DFT results

Q: What does PBEsol give for HgZnTe2 (R3m) (on the lattice of CdZnTe2)?
A: The calculated VBM–CBM gap is 0.00 eV.

Q: What does PBEsol give for Ti4C3N (R-3m) (+1.2% biaxial strain in the (0001) plane)?
A: The V/N is 9.9 Å³/atom.

Q: What does PBEsol give for InNO3 (R3m)?
A: The polycrystalline shear modulus in the Voigt-Reuss-Hill approximation is 4.73 GPa, the isotropic Young's modulus in the Voigt–Reuss–Hill (VRH) scheme is 12.96 GPa, the ω_max(Γ) of the simulation cell is 1348 cm⁻¹, the VRH Poisson's ratio is 0.369, the speed of sound (longitudinal, polycrystalline) is 2.508 km s⁻¹ and the polycrystalline transverse sound velocity is 1.141 km s⁻¹.

Task: estimate the PBE result for rhombohedral germanium selenide.
Answer: polycrystalline shear modulus in the Voigt-Reuss-Hill approximation 24.63 GPa, isotropic Young's modulus in the Voigt–Reuss–Hill (VRH) scheme 60.21 GPa, C11 97.87 GPa, C12 24.26 GPa and C13 21.53 GPa